DFT results

[r2SCAN + T-matrix and Boltzmann transport] ZnInGaO4 in R3m, no. 160, Cr_{Ga} center, ordered structure, charge state +1, 2 unpaired electrons, phonon-carrier scattering neglected, directionally averaged (remark: this method missed its lab check on dopants that give free carriers; the defect's scattering is probably a little low; leaves out scattering by the defect's spin or reorientation; the real, disordered material conducts heat much less well): defect concentration giving ΔκL/κL,0 = −10% at 300 K = 3.3e+20 cm⁻³